DFT results

crystal  symmetry  case  functional  remark  ΔHf (EF = E_VBM + Eg/2) [eV]
triclinic Bi4O11V2  P-1  Vac_O, 2i, frac. coords. 0.44 0.81 0.14, growth conditions minimizing the defect's E_form  r²SCAN with HSE06 band edges  further charges may be stable  -0.31